DFT results

Q: What does rev-vdW-DF2 give for a two-dimensional (2D) nanosheet of rhombohedral SnSb2Te4 [No. 166] (layer number N = 1)?
A: The IP is 5.11 eV.